Simulation summary

## Cu2HfMnS4 [Pmn21]
r2SCAN+rVV10 results
highest magnetic moment on any atom: 4.02 μB
saturation magnetization: 0.00 T
energy by which FM order is favored over the best competing order: -148.9 meV per magnetic atom

## NbPSeTe3 [P4/nmm]
r2SCAN+rVV10 results
remark: the magnetic order is undecided
highest magnetic moment on any atom: 0.10 μB
saturation magnetization: 0.01 T
magnitude of the spin polarization at the Fermi level: 2 %
energy by which FM order is favored over the best competing order: 1 meV per magnetic atom

## BaCu3O4 [Cmmm]
r2SCAN results
highest magnetic moment on any atom: 0.57 μB
saturation magnetization: 0.00 T

## Fe5Pt3 [Cmmm]
PBEsol results
highest magnetic moment on any atom: 2.77 μB
saturation magnetization: 1.65 T
magnitude of the spin polarization at the Fermi level: 51 %
energy by which FM order is favored over the best competing order: 10 meV per magnetic atom

## GdO2 [C2/m]
HSE06 results
highest magnetic moment on any atom: 6.87 μB
saturation magnetization: 0.00 T
energy by which FM order is favored over the best competing order: -2 meV per magnetic atom

## Mo2CoSn [Pmmm]
r2SCAN results
remark: the magnetic order is undecided
highest magnetic moment on any atom: 1.41 μB
saturation magnetization: 0.00 T
magnitude of the spin polarization at the Fermi level: 0.00 %

## Co6Pd2B [P4/mmm]
r2SCAN results
highest magnetic moment on any atom: 2.19 μB
saturation magnetization: 1.25 T
magnitude of the spin polarization at the Fermi level: 58 %
energy by which FM order is favored over the best competing order: 11 meV per magnetic atom

## AsFeGe2 [R3m]
r2SCAN results
highest magnetic moment on any atom: 3.27 μB
saturation magnetization: 0.00 T
magnitude of the spin polarization at the Fermi level: 0.00 %
energy by which FM order is favored over the best competing order: -191 meV per magnetic atom

## Mg3V2O5 [Immm]
r2SCAN+U results
highest magnetic moment on any atom: 2.18 μB
saturation magnetization: 0.00 T
energy by which FM order is favored over the best competing order: -256 meV per magnetic atom

## F8RuZr [P21/c]
r2SCAN+rVV10 results
highest magnetic moment on any atom: 1.07 μB
saturation magnetization: 0.00 T
energy by which FM order is favored over the best competing order: -22 meV per magnetic atom

## Fe4P2Si2Sr [C2/m]
r2SCAN results
remark: the magnetic order is undecided
highest magnetic moment on any atom: 2.81 μB
saturation magnetization: 0.00 T
magnitude of the spin polarization at the Fermi level: 0.00 %
energy by which FM order is favored over the best competing order: -1 meV per magnetic atom

## CCr2Hg2 [P-3m1]
r2SCAN results
highest magnetic moment on any atom: 2.18 μB
saturation magnetization: 0.00 T
magnitude of the spin polarization at the Fermi level: 0.00 %
energy by which FM order is favored over the best competing order: -189 meV per magnetic atom

## CMn2Tc [Pnma]
r2SCAN results
highest magnetic moment on any atom: 2.88 μB
saturation magnetization: 0.00 T
magnitude of the spin polarization at the Fermi level: 0.00 %
energy by which FM order is favored over the best competing order: -183 meV per magnetic atom

## CdCo2NbP3 [Pm]
r2SCAN+rVV10 results
remark: the magnetic order is undecided
highest magnetic moment on any atom: 0.33 μB
saturation magnetization: 0.04 T
magnitude of the spin polarization at the Fermi level: 19 %
energy by which FM order is favored over the best competing order: 0.0 meV per magnetic atom

## Sr2FeGaAsO3 [P4/nmm]
r2SCAN results
highest magnetic moment on any atom: 2.86 μB
saturation magnetization: 0.00 T
magnitude of the spin polarization at the Fermi level: 0.00 %
energy by which FM order is favored over the best competing order: -243 meV per magnetic atom

## O7RuTi2 [P21/c]
r2SCAN+rVV10 results
highest magnetic moment on any atom: 0.78 μB
saturation magnetization: 0.00 T
energy by which FM order is favored over the best competing order: -33 meV per magnetic atom

## Co3MnTa4Te8 [P3m1]
r2SCAN+rVV10 results
remark: the magnetic order is undecided
highest magnetic moment on any atom: 2.61 μB
saturation magnetization: 0.00 T
magnitude of the spin polarization at the Fermi level: 0.00 %
energy by which FM order is favored over the best competing order: -3 meV per magnetic atom

## LiMn8Al3B8 [P2/m]
r2SCAN results
highest magnetic moment on any atom: 2.60 μB
saturation magnetization: 0.00 T
magnitude of the spin polarization at the Fermi level: 0.00 %
energy by which FM order is favored over the best competing order: -72.2 meV per magnetic atom

## CaGd4I20Ru4Y11 [P1]
r2SCAN results
remark: the magnetic order is undecided
highest magnetic moment on any atom: 7.05 μB
saturation magnetization: 0.12 T
energy by which FM order is favored over the best competing order: -5.4 meV per magnetic atom

## CoGaNbO6 [P2/c]
r2SCAN+U results
highest magnetic moment on any atom: 1.00 μB
saturation magnetization: 0.00 T
energy by which FM order is favored over the best competing order: -10 meV per magnetic atom

## Mn3Si [P63/mmc]
r2SCAN results
highest magnetic moment on any atom: 3.36 μB
saturation magnetization: 0.55 T
magnitude of the spin polarization at the Fermi level: 21 %
energy by which FM order is favored over the best competing order: -83.1 meV per magnetic atom
experiment: Mn3Si (Heusler type, Fm-3m): ordered moment 0.2 μB (for Mn, Mn II site, approximate)

## Gd2W2O9 [P21/c]
r2SCAN results
remark: the magnetic order is undecided
highest magnetic moment on any atom: 6.87 μB
saturation magnetization: 0.00 T
energy by which FM order is favored over the best competing order: -1 meV per magnetic atom

## Cu2NiO3 [Cmmm]
r2SCAN+U results
highest magnetic moment on any atom: 1.60 μB
saturation magnetization: 0.00 T
energy by which FM order is favored over the best competing order: -98 meV per magnetic atom

## CrRuO5 [P-1]
r2SCAN+rVV10 results
highest magnetic moment on any atom: 1.84 μB
saturation magnetization: 0.14 T
magnitude of the spin polarization at the Fermi level: 98 %